Compound  Symmetry  Case  measured  Functional  Remark  Result
ordered Ta0.25Nb0.75O2  Pmmm, #47  +0.5% biaxial strain parallel to (001)  -  r2SCAN  -  volume per atom 11.9 Å^3/atom
NiTa2O6  P-1, #2  -2% biaxial strain parallel to (001)  -  PBEsol  doubtful  electron effective mass 3.08 mₑ
BaLaGaO4  I4mm  -3% uniaxial strain along [001]  -  MACE-MPA-0+D3(BJ) (machine-learned potential)  -  elastic strain energy 6.666 meV/atom; longitudinal stress in uniaxial tension (+) or compression (−) -5.142 GPa
LuSi2TaO8  I-4m2, #119  -  -  PBEsol  -  calculated smallest valence-to-conduction band gap at the same k-point 3.717 eV
MnFePtNi9  P4mm, #99  -  -  PBEsol  -  total magnetic moment per atom 0.99 μ_B/atom
SnPb8Si  Cm  -  -  PBE  -  volume per atom 40.7 Å^3/atom
BaTiO3  Pm, #6  +1% biaxial strain parallel to (001)  unstrained BaTiO3 (tetragonal, P4mm): band gap = 3.2 eV  PBE  -  calculated band-gap energy 2.17 eV
ordered Hf0.25Ti0.75Ge0.5Si1.5  P2, #3  at 3 gigapascals  -  PBE  -  volume per atom 14.9 Å^3/atom
Sn2Ge5Si5  P1, #1  strained +2.25% in shear between [010] and [001]  -  r2SCAN  -  calculated smallest valence-to-conduction band gap at the same k-point 0.241 eV
ordered Ca0.5Sr0.5ZrO3  Pmm2, #25  -  -  PBE  -  frequency of the lowest Γ-point optical mode (negative values denote imaginary frequencies) 77.38 cm^-1
TiTaAl6  Cmmm, #65  -  -  LDA  -  longest Ta bond length in the first coordination shell 2.847 angstrom
SrAuMnAs2  I-4m2  +5.4% shear strain between [001] and [100]  -  PBEsol  -  near-Fermi-level density of states (DOS, window half-width ≈ 0.2 eV) 0.272 states/eV per atom; spin polarization near the Fermi level 47.67 %; maximum site-projected spin moment 3.673 μ_B; elastic strain energy 2.585 meV/atom; shearing stress (τ) 0.798 GPa
GeSnO3  Amm2, #38  -  -  MACE-MPA-0 (machine-learned potential)  without LO-TO splitting  ω_max(Γ) 671 cm^-1
GaAlP2  P-4m2  on the lattice of GaAlAs2  -  PET-OMAD-S+D3(BJ) (machine-learned potential)  -  GH 42.17 GPa; modulus of elasticity (Hill average) 99.42 GPa; second-order elastic constant C11 114.7 GPa; second-order elastic constant C12 8.89 GPa; second-order elastic constant C13 31.27 GPa; second-order elastic constant C33 92.31 GPa
NiPdGe2  P21/m  -  -  SCAN  -  near-Fermi-level density of states (DOS, window half-width ≈ 0.2 eV) 0.317 states/eV per atom
InN  -  -2.4% biaxial strain parallel to (11-20)  unstrained InN (P63mc): band gap = 0.7 eV (approximate)  LAK  -  calculated band-gap energy 0.45 eV